MACE-MPA-0 (machine-learned potential) run on Ti2AlAs (No. 44) finished: softest optical mode frequency at q = 0 (negative if unstable) = 87.17 cm-1
SevenNet-0 (machine-learned potential) run on CoCuSi2 (No. 26) (remark: doubtful: it relaxed to a cell whose proportions differ from the given one's by over 8%) finished: softest optical mode frequency at q = 0 (negative if unstable) = 102.6 cm-1
rVV10 run on Ge2SSe (No. 11) finished: softest optical mode frequency at q = 0 (negative if unstable) = 29.75 cm-1
MACE-MPA-0 (machine-learned potential) run on SnSi2CGe2 (No. 44) (remark: doubtful: it relaxed to a cell whose proportions differ from the given one's by over 8%) finished: softest optical mode frequency at q = 0 (negative if unstable) = 64.68 cm-1